Calculated properties

With r2SCAN+rVV10, we obtain for cubic Co₂MnGa (111) grown on trigonal SnSe₂ (0001) (remark: this method failed a lab check: work of separation) a work per unit area to separate the interface into two free surfaces of 3.80 J m-2.
With r2SCAN+rVV10, we obtain for Pm-3n Mo3Ge(110) on R3m NiS(02-21) a work per unit area to separate the interface into two free surfaces of 3.94 J m-2, a shortest interfacial contact distance of 2.28 Å and a contact potential difference (CPD) of -1.12 eV.
With r2SCAN+rVV10, we obtain for tetragonal LaCuOS (001) grown on tetragonal Ca₄P₂O (001) a work per unit area to separate the interface into two free surfaces of 1.77 J m-2, a shortest interfacial contact distance of 2.18 Å and an interface dipole potential step ΔV of 0.98 eV.
With r2SCAN+rVV10, we obtain for cubic ThGe (100) grown on cubic VN (100) a work per unit area to separate the interface into two free surfaces of 1.62 J m-2, a shortest interfacial contact distance of 2.45 Å and a contact potential difference (CPD) of 0.12 eV.
With r2SCAN+rVV10, we obtain for Fm-3m CaF2(111) on P-3m1 BaMg2Bi2(0001) a work per unit area to separate the interface into two free surfaces of 0.40 J m-2, a shortest interfacial contact distance of 2.00 Å and an interface dipole potential step ΔV of -1.29 eV.
Calculations on Pm-3m HoTl(100) on I-42m Cu2CdSiTe4(001) with r2SCAN+rVV10 (remark: this method failed a lab check: work of separation) yield a work per unit area to separate the interface into two free surfaces of 2.65 J m-2.
With r2SCAN+rVV10, we obtain for I-42d AgInSe2(110) on F-43m CuI(110) a reversible work per unit area to separate the interface into two free surfaces of 0.67 J m-2, a shortest interfacial contact distance of 2.34 Å and an interfacial dipole shift of 0.21 eV.
With r2SCAN+rVV10, we obtain for C2/m Ni3Sn4(001) on I4/mmm TiAl3(001) a work per unit area to separate the interface into two free surfaces of 2.81 J m-2, a shortest interfacial contact distance of 2.34 Å and a contact potential difference (CPD) of 0.08 eV.